Simulation summary

1. K2ThSnSe4 in P2/m, no. 10, neutral Th antisite on the K site (Th(K)) (site 2 of 2), 32-atom cell: r²SCAN (remark: doubtful) total spin magnetic moment of the cell 0.166 μ_B, highest spin moment of any atom 0.039 μ_B
2. Ca3IrIn3Ge2 in P31m, Si substituting for Ge, 1 in 6: PET-MAD-S 1.6 (machine-learned potential) ΔE_sub 0.39 eV
3. YZr2Zn in P4mm, no. 99, neutral vacant Zr site (Va(Zr)) (next to 1 Y, 4 Zn and 8 Zr), 32-atom cell, from the pure elements: GGA-PBEsol defect formation energy 1.89 eV
4. Hg2SeTe in P-4m2, no. 115: GGA-PBEsol volume per atom 31.6 A^3/atom
5. manganese carbodiimide in R-3m, no. 166, S replacing N (S(N)), 1 in 16: r²SCAN ΔE_sub 2.95 eV
6. RbGeF2Cl in P21/m, no. 11, (010) facet, 15.0 Å film: HISS calculated band-gap energy 5.10 eV
7. BaScCuSe3 in P21/m, no. 11, Br replacing Se (Br(Se)) (next to 1 Cu and 2 Sc), 1 in 12: MACE-MPA-0 (machine-learned potential) ΔE_sub 0.32 eV
8. Mg2TiGa in P4/mmm, no. 123, neutral Xe in an interstitial position (Xe(i)), 32-atom cell, from the pure elements: r²SCAN defect formation energy 8.84 eV
9. Sc2Rh6B in Fm-3m, no. 225: GGA-PBEsol volume per atom 13.8 A^3/atom
10. Pt5Se9Te in Cm, no. 8, atomically thin sheet, 2 layers: BEEF-vdW (remark: doubtful) electron affinity (EA) 4.96 eV
11. CaMgF4 in C2/c, no. 15, (010) facet, 10.8 Å film: GGA-PBEsol electron affinity (EA) 2.53 eV
12. MgScZrIr in F-43m, no. 216, In replacing Mg (In(Mg)), 1 in 8: GGA-PBEsol calculated occupied-unoccupied gap 0.000 eV
13. NiSi2 in Fm-3m: vdW-DF-C09 electronic density of states near the Fermi level (within about 0.4 eV) 0.317 states/eV per atom
14. WMoGeSi3 in Cmcm, no. 63, Ga replacing Ge (Ga(Ge)), 16.7% Ga: r²SCAN electronic density of states near the Fermi level (within about 0.4 eV) 0.180 states/eV per atom
15. IrRhNi2Al4 in P4/mmm, no. 123, (110) facet, 4.1 Å film: GGA-PBEsol surface energy γ 2.01 J m-2
16. SiSn in P-3m1, no. 164: HSE06 calculated Eg^dir 0.898 eV
17. YNi2Ge in P63/mmc, no. 194, (10-10) facet, 7.0 Å film: MACE-MPA-0 (machine-learned potential) surface energy γ 1.72 J m-2
18. BeCu2Br4 in I-42m, (100) surface, 8.4 Å film: r²SCAN calculated Eg^dir 2.820 eV
19. majindeite (Mg2Mo3O8), Te replacing Mo (Te(Mo)), 1 in 6: r²SCAN (remark: doubtful: this method may have relaxed the cell to another structure than the given one) length of lattice vector a 5.903 Å, lattice constant c 10.43 Å, mean distance between the dopant and its 6 nearest neighbours 2.187 Å, relative variation of the volume per atom 4.488 %
20. MgFeIr2 in Fm-3m, no. 225, (110) facet, 4.3 Å film: r²SCAN (remark: doubtful) element-resolved orbital moment for the most magnetic element 0.094 μ_B
21. Nb3V4Sn2 in P-3m1, (11-20) surface, 9.0 Å film: HSE06 (remark: doubtful: it includes the strain energy of another functional's geometry) surface energy γ 2.04 J m-2
22. SrLa2 in P-3m1, no. 164, (10-10) facet, 9.8 Å film: r²SCAN workfunction 2.80 eV
23. Ni3AuBi8 in R-3, no. 148, (0001) facet, 3.7 Å film: r²SCAN average nearest-neighbor distance 2.817 Å, film thickness t from the outermost nuclear positions 2.162 Å, minimum interatomic distance 2.760 Å
24. Hf3Zr2S2Se8 in Cm, sheet, 2 layers: HSE06+D3(BJ) ionization potential 6.22 eV
25. Ti2RuSi2 in P4/mbm, no. 127, (100) facet, 6.1 Å film: r²SCAN workfunction 4.35 eV
26. Zr4Ta4Rh in I4/mmm: HSE12s calculated band-gap energy 0.00 eV
27. L12 Pt3In, vanadium replacing In, 1 in 8: HSE06 electronic density of states near the Fermi level (within about 0.4 eV) 0.491 states/eV per atom
28. rock-salt lead selenide in Fm-3m, no. 225, Ni replacing Pb (Ni(Pb)), 1 in 16: PBEsol+DMFT (remark: doubtful: the run may have ended in a false, metastable or unconverged electronic or spin state) maximum dynamically screened moment of a d shell in the paramagnetic state 0.907 μ_B, largest instantaneous d-shell moment m_inst 1.038 μ_B
29. Fe4ZnGa in C2/m, (100) surface, 14.0 Å film: GGA-PBEsol workfunction 4.19 eV
30. ErAu4 in I4/m, no. 87, (110) facet, 4.7 Å film: BEEF-vdW (remark: doubtful: it includes the strain energy of another functional's geometry) surface energy γ 0.60 J m-2
31. NbTi2Te2Se4 in C2/m, no. 12: r2SCAN+SOC (remark: doubtful: it includes the strain energy of another functional's geometry) formation enthalpy -1.01 eV/atom
32. HfFeRhIn in F-43m, no. 216, Pb replacing In (Pb(In)), 1 in 8: r²SCAN electronic density of states near the Fermi level (within about 0.4 eV) 0.556 states/eV per atom, spin polarization near the Fermi level -7.25 %, total spin magnetic moment of the cell 18.45 μ_B, highest spin moment of any atom 2.540 μ_B